Computed values

Calculations on Nb2Sn3S7Se3 (Cm, no. 8) with rev-vdW-DF2 yield a calculated band gap of 0.00 eV.
With MS1, we obtain for sodium aluminum iodide (I-4, no. 82) a hole mass (harmonic mean over directions) of 2.387 m_e.
With PET-MAD-S 1.6 (machine-learned potential), we obtain for CsAuH3 (cesium gold hydride) (I4/mmm, no. 139) a shear modulus (Hill average) of 10.15 GPa, a Young's modulus (Hill average) of 25.12 GPa, an elastic constant C11 of 32.08 GPa, an elastic constant C12 of 3.98 GPa, an elastic constant C13 of 9.83 GPa and an elastic constant C33 of 32.89 GPa.
Calculations on substitutional carbon on the oxygen site in Zr3NbO (zirconium niobium oxide) (Pm-3m, no. 221) (1-in-8 replacement) with r2SCAN yield a density of states within about 0.4 eV of the Fermi level of 0.684 states/eV per atom.
Calculations on substitutional ruthenium on the iron site (next to 6 Fe and 6 Ni) in Fe-Pt-Ni compound Fe2PtNi5 (R3m, no. 160) (25% Ru-doped) with r2SCAN yield a density of states within about 0.4 eV of the Fermi level of 1.038 states/eV per atom, a spin polarisation near the Fermi level of -59.52 %, a net spin moment of the cell of 16.64 μB and a largest spin moment on one atom of 3.044 μB.
With LDA, we obtain for Ag5Al (Pmmn) (remark: doubtful) a density of states within about 0.4 eV of the Fermi level of 0.310 states/eV per atom.
Calculations on substitutional manganese on the vanadium site (site 1 of 2) in V2CrGaO6 (vanadium chromium gallium oxide) (R3, no. 146) (1-in-8 replacement) with r²SCAN+rVV10 yield a substitution energy of 1.25 eV.
With r2SCAN, we obtain for Ni substituting for Au in Ti2VAu (P4/mmm) (1 in 8) a lattice constant a of 3.150 Å, a lattice constant c of 6.290 Å, a mean distance from the doped site to its 14 nearest neighbours of 2.904 Å and a change in volume per atom of -1.268 %.
With HSE06, we obtain for Ba2Mg4SbAsBi2 (Cm, no. 8) a formation energy of -0.87 eV/atom.
Calculations on substitutional palladium on the rhodium site (8-fold site) in Sc-Rh-Ga compound ScRh4Ga3 (R-3m, no. 166) (1-in-16 replacement) with LDA (remark: doubtful: it includes the strain energy of another functional's geometry) yield a substitution energy of 0.44 eV.
Calculations on a neutral As vacancy (site 2 of 4) in Ga2AlAs2Sb (Pm) (24-atom cell) with PBEsol+D3(BJ) (remark: doubtful) yield a net spin moment of the cell of 0.481 μB and a largest spin moment on one atom of 0.030 μB.
Calculations on the (101) surface of Sc-Rh-Ag compound Sc5RhAg4 (P4/mmm, no. 123) (film thickness 9.7 Å) with HSE06 yield a work function of 3.57 eV.
Calculations on WFe2Al (P4/mmm) with PBEsol yield a volume of 12.1 Å³/atom.
Calculations on the (010) surface of CoTiRhSe4 (cobalt titanium rhodium selenide) (Cm, no. 8) (film thickness 7.0 Å) with HSE06 yield a net magnetic moment of 0.29 μB/atom.
Calculations on ordered Ta0.5Nb0.5Pt2 (Cmmm, no. 65) with AM05 yield a density of states within about 0.4 eV of the Fermi level of 0.446 states/eV per atom.
Calculations on the (10-10) surface of CuAuO2 (copper gold oxide) (P63/mmc, no. 194) (film thickness 10.3 Å) with r²SCAN+D4 yield a work function of 6.01 eV.